compound & space group & functional & remark & mixing energy relative to Pt2Si and Pt2Ge in the I4/mmm structure [meV atom⁻¹] \\
\hline
tetragonal Pt4SiGe & I41/amd & PBE & doubtful: it includes the strain energy of another functional's geometry & 12.66 \\